MS1 predicts that Au1 Bi2 In6 in P2/m has a density of states within about 0.2 eV of the Fermi level of 0.423 states/eV per atom.